Calculated properties

At the r²SCAN on r²SCAN+rVV10 geometries level, the adsorbed product of the step O-InMe2* + O3 → O-InMe(CH2-OOOH)* (earlier: InMe3 binds at O-H and loses Me as CH4) on hydroxylated α-cristobalite SiO$_{2}$(101) (single silanols, 4.9 OH/nm²) (θ = 0.61 nm⁻²) (remark: the product may have lower forms) shows an adsorbate-induced VL shift vs. the surface before adsorption of -0.16 eV.

According to r²SCAN on r²SCAN+rVV10 geometries, intact adsorbed octafluorocyclobutane on bare monoclinic HfO2(-111) (coverage 0.76 per nm²) has an adsorbate-induced VL shift vs. the surface before adsorption of -0.35 eV.

According to r²SCAN on r²SCAN+rVV10 geometries, reacted AlEt3 (split into C4H10Al (on Ge) and C2H5 (on Si)) on Si$_{0.5}$Ge$_{0.5}$(100)-(2×1) with the dangling bond of every dimer atom saturated by one H (θ = 0.82 nm⁻²) (remark: one random arrangement of the alloy; other products may be lower) has an adsorbate-induced VL shift vs. the surface before adsorption of -0.41 eV.

At the r²SCAN on r²SCAN+rVV10 geometries level, reacted HBr (split into Br (on Ti) and H (on O)) on clean anatase TiO$_{2}$(101) surface (θ = 0.86 nm⁻²) (remark: other products may be lower) shows an adsorbate-induced VL shift vs. the surface before adsorption of 0.31 eV.

At the r²SCAN on r²SCAN+rVV10 geometries level, reacted HF (split into F (on Mg) and H (on O)) on clean MgO(100) surface (θ = 0.71 nm⁻²) (remark: other products may be lower) shows an adsorbate-induced VL shift vs. the surface before adsorption of 0.52 eV.

At the r²SCAN on r²SCAN+rVV10 geometries level, reacted acetic acid (split into C2H3O2 (on Y) and H (on O)) on bare (111) slab of bixbyite-phase Y$_{2}$O$_{3}$ (θ = 0.52 nm⁻²) (remark: other products may be lower) shows an adsorbate-induced VL shift vs. the surface before adsorption of -0.27 eV.

According to r²SCAN on r²SCAN+rVV10 geometries, the adsorbed product of the step N-H* + SiMe2(NMe2)2 → N-SiMe(NMe2)2* + CH4 on NH$_{2}$- and NH-covered beta-phase Si$_{3}$N$_{4}$(0001) (6.0 and 6.0 per nm², respectively) (θ = 0.67 nm⁻²) (remark: the product may have lower forms) has an adsorbate-induced VL shift vs. the surface before adsorption of 0.13 eV.

At the r²SCAN on r²SCAN+rVV10 geometries level, reacted SiI4 (split into I2Si (on Si) and 2 × I (on Si)) on bare Si(100) p(2×2) surface with tilted dimers (θ = 0.85 nm⁻²) (remark: other products may be lower) shows an adsorbate-induced VL shift vs. the surface before adsorption of -0.18 eV.